Simulation summary

r2SCAN ΔSCF predicts that a Ga atom (neighbours O at 1.83, 1.85, 1.85 and 1.92 Å; nearest metal Zn at 3.05 Å; 3.78 Å from the defect) at an O vacancy (charge +2; the missing O was bonded to 2 In, 1 Ga and 1 Zn; nearest metals Ga at 2.1 Å, In at 2.4 Å, Zn at 2.6 Å, In at 2.8 Å and Zn at 3.2 Å) in amorphous InGaZnO4 (remark: not checked against measurements; a learned potential made the glass; includes a lasting rearrangement of the glass; without the cell's charged background, about 0.2 eV higher per unit of positive charge) has a Ga 2p XPS binding energy shift vs. the mean over Ga atoms in the defect-free film of 0.28 eV.